Calculations on the neutral Mg vacancy (site 2 of 2) in monoclinic MgCd2S3 (Cm) (36-atom cell, from the pure elements) with optPBE-vdW (remark: doubtful: it includes the strain energy of another functional's geometry) yield a formation energy E_f of 5.87 eV.
Calculations on neutral antisite Ag on the Ni sublattice in orthorhombic AgNi2GaF8 (Cmmm) (24-atom cell, from the pure elements) with r2SCAN yield a formation energy E_f of 2.23 eV.
With r2SCAN, we obtain for the neutral O vacancy (site 3 of 4) in monoclinic ordered Sn0.25Si0.75O2 (C2) (24-atom cell, from the pure elements) a formation energy E_f of 3.82 eV.
Calculations on a neutral Ag-on-Y antisite in YAg5 (F-43m) (24-atom cell, Ag-rich) with PBEsol yield a formation energy E_f of 1.23 eV.
With r2SCAN+D3(BJ), we obtain for neutral antisite Al on the Ge sublattice in tetragonal Pd7AlGe2 (I4/mmm) (30-atom cell, from the pure elements) a formation energy E_f of -0.57 eV.
With r2SCAN+D3(BJ), we obtain for a neutral Rh self-interstitial in trigonal BaRhBiO6 (P312) (27-atom cell, from the pure elements) a formation energy E_f of -2.77 eV.
Calculations on neutral antisite As on the Al sublattice (site 7 of 7) in rhombohedral Al7P4As2Sb (R3m) (56-atom cell, from the pure elements) with AM05 (remark: doubtful: it includes the strain energy of another functional's geometry) yield a formation energy E_f of 2.17 eV.
With PBEsol, we obtain for the neutral Ge vacancy in A15 Mo3Ge (Pm-3n) (32-atom cell, Ge-rich) a formation energy E_f of 3.18 eV.
With PBEsol, we obtain for a neutral F vacancy (site 2 of 3) in PdGaF6 (P-1) (32-atom cell, from the pure elements) a formation energy E_f of 2.42 eV.
Calculations on the neutral Ni vacancy (site 2 of 3) in monoclinic Co5Ni3Si4 (Pm) (24-atom cell, from the pure elements) with r2SCAN yield a formation energy E_f of 1.17 eV.
Calculations on neutral antisite Ca on the Bi sublattice (site 2 of 2) in rhombohedral CaBi2RuO6 (R3) (30-atom cell, from the pure elements) with SevenNet-l3i5 (machine-learned potential) yield a formation energy E_f of -3.88 eV.
Calculations on neutral antisite Sc on the Te sublattice in rhombohedral Sc2SbTe (R3m) (28-atom cell, from the pure elements) with LDA (remark: doubtful: it includes the strain energy of another functional's geometry) yield a formation energy E_f of 4.53 eV.
Calculations on a neutral Br self-interstitial in tetragonal LiBrF4 (I-4) (48-atom cell, from the pure elements) with HSE06 (remark: doubtful: it includes the strain energy of another functional's geometry) yield a formation energy E_f of 2.73 eV.
Calculations on a neutral Ba vacancy in Ba3Fe3Si2TaO14 (P321) (46-atom cell, from the pure elements) with BEEF-vdW (remark: not the ground state; doubtful: it includes the strain energy of another functional's geometry) yield a formation energy E_f of 8.35 eV.
Calculations on the neutral Sr vacancy in tetragonal SrCaAg (I4mm) (27-atom cell, from the pure elements) with PBEsol yield a formation energy E_f of 1.13 eV.
Calculations on the neutral Al vacancy (next to 6 Al, 3 Mo, 1 Ta and 2 Ti) in orthorhombic TiTaMo2Al8 (Imm2) (36-atom cell, from the pure elements) with PBEsol yield a formation energy E_f of 1.92 eV.
Calculations on the neutral Sn vacancy (site 5 of 5) in monoclinic Au6AgSn5 (Pm) (24-atom cell, from the pure elements) with LDA (remark: doubtful: it includes the strain energy of another functional's geometry) yield a formation energy E_f of 1.94 eV.
Calculations on neutral antisite Ni on the Zr sublattice (10-fold site) in orthorhombic Zr3Ni4Sb2As2 (Fmm2) (33-atom cell, from the pure elements) with r2SCAN+rVV10 (remark: doubtful: it includes the strain energy of another functional's geometry) yield a formation energy E_f of 4.03 eV.
Calculations on the neutral Sn vacancy (site 2 of 3) in triclinic ordered Sn0.5Ge0.5 (P-1) (24-atom cell, Ge-rich) with r2SCAN yield a formation energy E_f of 2.23 eV.
Calculations on a neutral Cr vacancy in Nb3Cr (Fm-3m) (32-atom cell, Nb-rich) with TM yield a formation energy E_f of 3.28 eV.
With PBEsol, we obtain for a neutral S vacancy (site 2 of 2) in Ta6CoC3S6 (C2/m) (32-atom cell, from the pure elements) a formation energy E_f of 2.51 eV.
Calculations on the neutral Ge vacancy (site 8 of 11) in orthorhombic ordered Sn0.0625Ge0.9375 (Amm2) (32-atom cell, Sn-rich) with BEEF-vdW (remark: doubtful: it includes the strain energy of another functional's geometry) yield a formation energy E_f of 1.76 eV.
Calculations on a neutral N self-interstitial in trigonal TaMoCN (P3m1) (32-atom cell, from the pure elements) with PBEsol yield a formation energy E_f of 3.68 eV.
With r2SCAN+D3(BJ)-ATM, we obtain for a neutral K self-interstitial in orthorhombic ordered K2CuAs0.5Sb0.5 (Amm2) (32-atom cell, from the pure elements) (remark: doubtful: it includes the strain energy of another functional's geometry) a formation energy E_f of 1.71 eV.